Computed values

| Crystal | Symmetry | Theory | Remark | Result |
|---|---|---|---|---|
| Ba2Ni2ClF7 | P21/m | r2SCAN+U | - | rms displacement of Cl along the a axis at 298 K 0.116 Å; √⟨u_b²⟩ of Cl at 298 K 0.105 Å; rms thermal displacement of Cl atoms parallel to c at 298 K 0.095 Å; rms displacement of F along the a axis at 298 K 0.121 Å; √⟨u_b²⟩ of F at 298 K 0.116 Å; rms thermal displacement of F atoms parallel to c at 298 K 0.109 Å |
| hilgenstockite (Ca$_{4}$O(PO$_{4}$)$_{2}$) | - | r2SCAN | signs depend on the cell's orientation | piezo constant e34 -0.06 C m⁻²; piezo constant e36 0.05 C m⁻² |